DFT results

Mg2CaH6 (P4/mmm), +2.4% biaxial strain in the (110) plane, other dimensions held by r2SCAN+D3(BJ)-ATM => εs 13.8
ordered LiMg0.5Zn0.5N (R3m) by DFT-PBEsol => εs 12.8
GaAlS3 (Cc) by DFT-r2SCAN => εs 8.5
CaAu2SiS4 (Pmn2_1) by DFT-r2SCAN => εs 10.1